Computed values

[r2SCAN+rVV10 with HSE06 band edges] β-KBiS2(11-20)/rhombohedral KLaTe2(10-11): valence band discontinuity ΔEv (positive if higher in KBiS2) = -0.90 eV
[r2SCAN+rVV10 with HSE06 band edges] rhombohedral MgPdF6(01-12) with a cubic RuAl(110) overlayer (remark: this method failed a lab check: a barrier's change between two metals on one substrate): electron barrier height = 0.86 eV, hole barrier height = 3.38 eV